- intermetallic Pt2Tl3 (R-3c), (10-11)-oriented surface: r2SCAN meta-GGA γ_surf 0.65 J/m^2
- Ag8 Cd4 Mn1 S4 Se12 Sn3 (Cm): r²SCAN+rVV10 modulus of rigidity 11 GPa, Young modulus 30 GPa
- intermetallic FeCo (Fd-3m), (100)-oriented surface: r2SCAN meta-GGA vacuum work function 3.77 eV
- Al1 C1 N1 Si1 (Pmn21): r²SCAN+rVV10 (remark: no self-trapped carrier was found) E_ST (hole) 0.00 eV